First-principles data

MgCd2STe2 (P3m1)
functional: DFT (PBEsol)
electron effective mass: 0.11 m_e

ordered GaTe0.5Se0.25S0.25 (R3m)
functional: r2SCAN+D3(BJ)
electron effective mass: 0.18 m_e

InGe2NbO8 (I-4m2)
functional: DFT (PBEsol)
electron effective mass: 1.29 m_e

K3Na2AgTe3 (Amm2)
functional: HSE06 hybrid DFT
electron effective mass: 0.19 m_e

Cs2HgS2 (I4/mmm)
functional: DFT (PBEsol)
electron effective mass: 0.50 m_e

ordered PbGeS0.5Te1.5 (R3m)
functional: r2SCAN meta-GGA
electron effective mass: 0.22 m_e

scheelite LuNbO4 (I4_1/a)
functional: WC
remark: doubtful
electron effective mass: 2.12 m_e

Cd2HgSSe2 (Cmc2_1)
functional: TASK
electron effective mass: 0.13 m_e

SnHgS2 (R-3m)
functional: HSE06 hybrid DFT
remark: doubtful: it relaxed to a cell whose proportions differ from the given one's by over 8%
electron effective mass: 0.37 m_e

Cs2CdZrO4 (I-4)
functional: r2SCAN meta-GGA
electron effective mass: 0.50 m_e

LuSc2InN4 (I4/mmm)
functional: r2SCAN meta-GGA
electron effective mass: 0.35 m_e

Cu2CdGeS2Se2 (Fmm2)
functional: r2SCAN meta-GGA
electron effective mass: 0.10 m_e

Li2LaAlO4 (I-42m)
functional: r2SCAN meta-GGA
electron effective mass: 1.00 m_e

RbAsCl3F (P1)
functional: TASK
remark: doubtful
electron effective mass: 5.40 m_e

Mg3Se2Te (Imm2)
functional: HLE16
electron effective mass: 0.28 m_e

CaMg5Sb4 (P-3m1)
functional: mBEEF
electron effective mass: 0.30 m_e